First-principles data

| Formula | Space group | Case | Functional | Density of states within about 0.2 eV of the Fermi energy [states/eV per atom] |
|---|---|---|---|---|
| Ni2GaSb (nickel gallium antimonide) | Pmn21, No. 31 | (100) surface, slab thickness = 5.5 Å | DFT-PBE | 0.655 |